First-principles data

[GAM] Ga2Al4Sb3As3 (P3m1): volume per atom = 27.6 Å3/atom